First-principles data

[MS-PBEl] MgCa2O3 in #71: computed smallest direct gap = 4.817 eV
[RS-DDH] InAlGe2O7 in #74: computed E_g = 4.2 eV
[HSE] ReWCr10 in P-1: electronic DOS in a window of about ±0.4 eV centered on the Fermi energy = 0.491 states/eV per atom, WCr5–ReCr5 mixing energy (C2/m endmembers as reference) = -3.116 meV/atom
[r²SCAN] BaAsF in #63, (110) face, 8.5 Å film (remark: doubtful): work function φ = 2.0 eV
[HSEsol] NbCoAl in Pnma, (010) surface, 7.7 Å film: electronic DOS in a window of about ±0.2 eV centered on the Fermi energy = 0.452 states/eV per atom
[PET-OMAD-S (machine-learned potential)] ZnSr2Ba in #99: G_H = 10.73 GPa, Hill-averaged Young's modulus = 25.86 GPa, elastic constant C11 = 34.09 GPa, elastic constant C12 = 4.37 GPa, elastic constant C13 = 8.23 GPa, elastic constant C33 = 22.91 GPa
[PET-MAD-S 1.6+D3(BJ) (machine-learned potential)] ScInSe3 in Cmc21: ΔE_f = -1.3 eV per atom
[PET-OMAD-S (machine-learned potential)] RhSc3 in #62: ΔE_f = -0.5 eV per atom